Formula  Symmetry  Functional  Atomic volume [A^3/atom]
HIrSSe  R3m  vdW-DF2  20.2